[DFT (r2SCAN)] hexagonal HfFeSi (P-62m): main component Vzz of the EFG tensor at Hf = -2.53 ×10²¹ V/m², asymmetry parameter η of the Hf EFG tensor = 0.43, magnitude of e²qQ/h at the Hf site = 206 MHz, highest-frequency Hf NQR line = 43.4 MHz, main component Vzz of the EFG tensor at Fe = -1.89 ×10²¹ V/m², asymmetry parameter η of the Fe EFG tensor = 0.43
[DFT (r2SCAN)] monoclinic K2SrZn2O4 (C2/m): main component Vzz of the EFG tensor at K = 3.83 ×10²¹ V/m², asymmetry parameter η of the K EFG tensor = 0.61, magnitude of e²qQ/h at the K site = 5.59 MHz, highest-frequency K NQR line = 2.96 MHz, main component Vzz of the EFG tensor at Sr = 9.19 ×10²¹ V/m², asymmetry parameter η of the Sr EFG tensor = 0.50
[r2SCAN+rVV10] tetragonal Ba2ICl3 (P-4m2): main component Vzz of the EFG tensor at Ba = -1.89 ×10²¹ V/m², asymmetry parameter η of the Ba EFG tensor = 0.89, magnitude of e²qQ/h at the Ba site = 10.8 MHz, highest-frequency Ba NQR line = 6.05 MHz, main component Vzz of the EFG tensor at I = 3.29 ×10²¹ V/m², asymmetry parameter η of the I EFG tensor = 0.00
[r2SCAN+rVV10] rhombohedral K2HgGeBr6 (R3): main component Vzz of the EFG tensor at Ge = 0.46 ×10²¹ V/m², asymmetry parameter η of the Ge EFG tensor = 0.00, magnitude of e²qQ/h at the Ge site = 2.16 MHz, highest-frequency Ge NQR line = 0.360 MHz